Computed values

formula & space group & system & method & result \\
\hline
Mo2VO6 & P42/mnm & neutral O vacancy (site 1 of 2), 36-atom cell & LDA & average DOS within approximately ±0.4 eV of the Fermi level 0.544 states/eV per atom; spin polarisation near the Fermi level 32.02 %; net spin magnetisation per cell 4.872 μ_B; maximum atom-resolved spin moment 1.102 μ_B \\
calcium iridium boride (Ca$_{3}$Ir$_{2}$B) & C2/c & (100) slab, 13.4 Å thick & MACE-MPA-0 (machine-learned potential) & surface energy γ 0.9 J/m2 \\